Compound, Space group, Method, Result
ordered Sr₀.₅Ca₀.₅Rh₂, F-43m, r2SCAN, "electrons per atom (filled shells, Rh 4d) 8.5; band centre from the Fermi level (filled shells, Rh 4d) -2.03 eV"
keutschite (AgCu₂AsS₄), -, r2SCAN, "electrons per atom (filled shells, Ag 4d) 9.8; band centre from the valence band top (filled shells, Ag 4d) -3.76 eV; electrons per atom (filled shells, Cu 3d) 9.7; band centre from the valence band top (filled shells, Cu 3d) -2.12 eV; electrons per atom (filled shells, As 4s) 1.5; band centre from the valence band top (filled shells, As 4s) -13.47 eV"
W2MoTe4Se2, P-6m2, r²SCAN+rVV10, "electrons per atom (filled shells, W 5d) 5.2; band centre from the valence band top (filled shells, W 5d) -2.45 eV; electrons per atom (filled shells, Mo 4d) 5.2; band centre from the valence band top (filled shells, Mo 4d) -3.25 eV; electrons per atom (filled shells, Te 5s) 1.8; band centre from the valence band top (filled shells, Te 5s) -11.40 eV"
La₂RuZn₆, C2/m, r2SCAN, "electrons per atom (filled shells, Zn 3d) 10; band centre from the Fermi level (filled shells, Zn 3d) -7.36 eV"
Co2NiCuN, P4/mmm, r2SCAN, "electrons per atom (filled shells, N 2p) 4.4; band centre from the Fermi level (filled shells, N 2p) -7.14 eV"
TiIrPtAl, I-4m2, r2SCAN, "electrons per atom (filled shells, Ti 3d) 2.8; band centre from the Fermi level (filled shells, Ti 3d) -3.13 eV; electrons per atom (filled shells, Ir 5d) 8.1; band centre from the Fermi level (filled shells, Ir 5d) -3.63 eV; electrons per atom (filled shells, Pt 5d) 8.9; band centre from the Fermi level (filled shells, Pt 5d) -4.72 eV"
YbOCl, R-3m, r²SCAN+rVV10, "electrons per atom (filled shells, Yb 5d) 1.2; band centre from the valence band top (filled shells, Yb 5d) -2.97 eV; electrons per atom (filled shells, Yb 4f) 13.1; band centre from the valence band top (filled shells, Yb 4f) -1.58 eV; electrons per atom (filled shells, O 2p) 4.9; band centre from the valence band top (filled shells, O 2p) -2.43 eV"
Y8CAs3Se3, R-3m, r²SCAN+rVV10, "electrons per atom (filled shells, Y 4d) 2.0; electrons per atom (filled shells, C 2p) 3.4; band centre from the Fermi level (filled shells, C 2p) -2.30 eV; electrons per atom (filled shells, As 4s) 1.5; band centre from the Fermi level (filled shells, As 4s) -11.28 eV; electrons per atom (filled shells, As 4p) 3.9"
Na5H7S4O18, P-1, r2SCAN, "electrons per atom (filled shells, H 1s) 0.4; band centre from the valence band top (filled shells, H 1s) -7.36 eV; electrons per atom (filled shells, S 3p) 1.3; band centre from the valence band top (filled shells, S 3p) -6.02 eV; electrons per atom (filled shells, O 2p) 4.9; band centre from the valence band top (filled shells, O 2p) -2.86 eV"
Ge₅As₂Te₈, P-3m1, r²SCAN+rVV10, "electrons per atom (filled shells, Ge 4s) 1.9; band centre from the Fermi level (filled shells, Ge 4s) -7.73 eV; electrons per atom (filled shells, Ge 4p) 2.2; band centre from the Fermi level (filled shells, Ge 4p) -4.25 eV; electrons per atom (filled shells, As 4s) 1.9; band centre from the Fermi level (filled shells, As 4s) -11.24 eV"
NaPb₂OsO₆, P2₁/c, r2SCAN, "electrons per atom (filled shells, Pb 6s) 1.8; band centre from the Fermi level (filled shells, Pb 6s) -6.60 eV; electrons per atom (filled shells, Pb 6p) 0.9; band centre from the Fermi level (filled shells, Pb 6p) -4.25 eV; electrons per atom (filled shells, Os 5d) 4.9; band centre from the Fermi level (filled shells, Os 5d) -5.81 eV"
NpGe2F8, C2/m, r²SCAN+rVV10, "electrons per atom (filled shells, Np 6d) 1.1; band centre from the valence band top (filled shells, Np 6d) -5.12 eV; electrons per atom (filled shells, Np 5f) 3.7; band centre from the valence band top (filled shells, Np 5f) -0.81 eV; electrons per atom (filled shells, Ge 4s) 1.6; band centre from the valence band top (filled shells, Ge 4s) -4.10 eV"
Au₆GaBi, P4/mmm, r2SCAN, "electrons per atom (filled shells, Bi 6s) 2.0; band centre from the Fermi level (filled shells, Bi 6s) -11.12 eV; electrons per atom (filled shells, Bi 6p) 3.2; band centre from the Fermi level (filled shells, Bi 6p) -3.30 eV"
ZrVB₃, Cmcm, r2SCAN, "electrons per atom (filled shells, Zr 4d) 3.0; band centre from the Fermi level (filled shells, Zr 4d) -3.79 eV; electrons per atom (filled shells, V 3d) 3.8; band centre from the Fermi level (filled shells, V 3d) -2.19 eV; electrons per atom (filled shells, B 2p) 2.5; band centre from the Fermi level (filled shells, B 2p) -4.47 eV"
LaBiScO2, Cmcm, r2SCAN, "electrons per atom (filled shells, La 5d) 1.5; band centre from the Fermi level (filled shells, La 5d) -4.38 eV; electrons per atom (filled shells, La 4f) 0.2; band centre from the Fermi level (filled shells, La 4f) -3.51 eV; electrons per atom (filled shells, Bi 6s) 1.8; band centre from the Fermi level (filled shells, Bi 6s) -10.57 eV"
Li₂OsBr₆, P-31m, r²SCAN+rVV10, "electrons per atom (filled shells, Os 5d) 6.3; band centre from the valence band top (filled shells, Os 5d) -3.24 eV; electrons per atom (filled shells, Br 4p) 5.4; band centre from the valence band top (filled shells, Br 4p) -2.84 eV"